Computed values

According to Boltzmann equation in the hybrid HSE06, CuPtO2 [Pmna] (temperature: 300) has a mean width of the phonons, as a share of their frequency, in HSE06 at 300 K of 0.5 % and a share of the lattice thermal conductivity that is tunnelling between modes at 300 K by the Boltzmann equation in HSE06 of 0.19 %.

At the Boltzmann equation in the hybrid HSE06 level, PtCdCu2O4 [Cmmm] (temperature: 300) shows a mean width of the phonons, as a share of their frequency, in HSE06 at 300 K of 1.0 % and a share of the lattice thermal conductivity that is tunnelling between modes at 300 K by the Boltzmann equation in HSE06 of 0.81 %.

At the Boltzmann equation in the hybrid HSE06 level, Cu2LuO4 [C2/c] (temperature: 300) shows a mean width of the phonons, as a share of their frequency, in HSE06 at 300 K of 1.1 % and a share of the lattice thermal conductivity that is tunnelling between modes at 300 K by the Boltzmann equation in HSE06 of 2.20 %.

At the Boltzmann equation in the hybrid HSE06 level, Ga2GeO5 [Pnma] (temperature: 300) shows a mean width of the phonons, as a share of their frequency, in HSE06 at 300 K of 8.1 %.